At the r2SCAN+rVV10 level, orthorhombic CuGeO3 shows a m*_h,b of 1.9 m_0, a m_h* (∥ c) of 3.5 m_0 and a m*_h,a of 27 m_0.
According to r2SCAN+rVV10, CsAuBr2F (space group I4/mmm) has an ab-plane hole mass of 0.067 m_0 and a m_h* (∥ c) of 3.6 m_0.
According to r2SCAN, Cs6CaF8 (space group R-3) has an ab-plane hole mass of 18 m_0.
According to r2SCAN+rVV10, C4H4BrCu3N6 (space group P-1) has a hole mass along an axis tilted 13° from [110] of 16 m_0 and a hole mass along an axis tilted 10° from [1−10] of 19 m_0.
At the r2SCAN level, FrBeF3 (space group Pnma) shows a m*_h,b of 3.4 m_0, a m*_h,a of 7.7 m_0 and a m_h* (∥ c) of 24 m_0.
At the r2SCAN level, Na4Sr2SiP4 (space group Cc) shows a hole mass along an axis tilted 18° from [101] of 2.7 m_0, a hole mass along an axis tilted 4° from [10−1] of 3.0 m_0 and a m*_h,b of 5.8 m_0.
According to r2SCAN, CuFeS2 (space group I-42d) has an ab-plane hole mass of 0.82 m_0 and a m_h* (∥ c) of 2.4 m_0.
According to r2SCAN+rVV10, KPtPaSe3 (space group Cmcm) has a m*_h,a of 0.57 m_0 and a m_h* (∥ c) of 3.1 m_0.
At the r2SCAN+rVV10 level, Li2YBiTe4 (space group P2/m) shows a hole mass along an axis tilted 14° from [10−1] of 0.15 m_0, a hole mass along an axis tilted 15° from [101] of 0.62 m_0 and a m*_h,b of 0.79 m_0.
According to r2SCAN, BaAl2Sb2O7 (space group R32) has an ab-plane hole mass of 4.4 m_0 and a m_h* (∥ c) of 1.2 m_0.
According to r2SCAN+rVV10, GdI3·9H2O (space group Pmmn) has a m*_h,a of 2.3 m_0 and a m*_h,b of 13 m_0.
According to r2SCAN+rVV10, C6H10N18O4 (space group P21/c) has a m*_h,b of 2.1 m_0 and a hole mass along an axis tilted 25° from [10−1] of 16 m_0.